DFT results

Compound & Symmetry & Case & Theory & Remark & Result \\
\hline
C & Fd3̄m & O_C-Mg_C pair, charge 0, spin 1, about Cs symmetry, nucleus: C with 4 C at 1.53 to 1.55 Å, 6.13 Å from the atom with the most spin, mean of 2 alike & r2SCAN on HSE06 geometries & the ground state is unsure; in a test radical the isotropic part was over 25% off the all-electron value & isotropic HFCC for ¹³C 13.0 MHz; dipolar part of the ¹³C hyperfine interaction, (A∥ − A_iso)/2 2.42 MHz \\
3C-SiC & F-43m & B on C's site next to B on Si's site, 3C polytype, charge -1, spin 1/2, about C3v symmetry, nucleus: C with 4 Si at 1.88 to 1.92 Å, 3.15 Å from the atom with the most spin, mean of 3 alike & PBEsol on HSE06 geometries & - & isotropic HFCC for ¹³C 9.86 MHz; dipolar part of the ¹³C hyperfine interaction, (A∥ − A_iso)/2 3.32 MHz; N↑ − N↓ in the atom's Voronoi cell 0.031 electrons \\